First-principles data

Hf3ZrNbC3N2 (Imm2)
functional: PET-MAD-S 1.6 (machine-learned potential)
volume per atom: 12 Å³/atom

ordered InSe0.5S0.5 (Pmn21), (100) slab, 6.0 Å slab
functional: PBEsol
IP: 5.4 eV

Ti2PdZn (P4mm)
functional: PET-OMat-S (machine-learned potential)
remark: without LO-TO splitting
highest-frequency Γ mode without LO–TO splitting: 290 cm-1

Ge2SiC (P-4m2), neutral carbon on the silicon site, supercell of 32 atoms
functional: r2SCAN
density of states N(E) averaged over approximately EF ± 0.4 eV: 0.047 states/eV per atom

chalcopyrite-type zinc tin diphosphide, (110) slab, 6.0 Å slab
functional: PBEsol
mean nearest-neighbour distance: 2.380 angstrom
vertical distance between the film's topmost and bottommost nuclei: 4.420 angstrom
smallest interatomic separation: 2.321 angstrom

ordered Hf0.2Zr0.8N (I4/m), neutral nitrogen vacancy defect (next to 1 Hf and 5 Zr), supercell of 30 atoms
functional: PBEsol
density of states N(E) averaged over approximately EF ± 0.4 eV: 0.337 states/eV per atom

chromium sulfur bromide (Pmmn), neutral chromium vacancy defect, supercell of 36 atoms
functional: r2SCAN
net spin magnetisation per cell: 30 μ_B
largest local magnetic moment (spin contribution): 2.775 μ_B

MoSiC2 (P3m1), Fe substituting for Mo (site 1 of 2), 1 in 8
functional: PBE
density of states N(E) averaged over approximately EF ± 0.4 eV: 0.394 states/eV per atom

MgCuSn (F-43m)
functional: LDA
density of states N(E) averaged over approximately EF ± 0.2 eV: 0.334 states/eV per atom
average Fermi velocity: 10.27 10⁵ m/s

columbite titania, (001) slab, 7.3 Å slab
functional: Buckingham (force field)
surface formation energy: 1.9 J m-2
measured: TiO2 (rutile, P42/mnm): mean surface energy = 2.2 J/m² (calorimetry)

GaAl2AsSb2 (Imm2), (010) surface, 12.7 Å film
functional: rSCAN
IP: 5.1 eV

ordered WS0.5Se0.5Te (P3m1)
functional: r2SCAN+rVV10
a: 3.385 angstrom
lattice parameter c: 13.47 angstrom

Cs2LiSbI6 (Amm2)
functional: r2SCAN+D3(BJ)
remark: doubtful: it includes the strain energy of another functional's geometry
E_form: -1.3 eV atom⁻¹

ordered Si0.5Ge0.25Sn0.25 (P3m1), (11-20) slab, hydrogen-terminated film, 8.1 Å thick
functional: RPBE
electron affinity (EA): 3.3 eV

ordered SrSe0.5S0.5 (P4/mmm), (110) slab, 12.4 Å slab
functional: HSE06@PBE
calculated band gap: 3.4 eV

MgNi4S6 (R-3), (0001) surface, 5.3 Å film
functional: PBEsol
total magnetic moment per atom: 0.1 μ_B/atom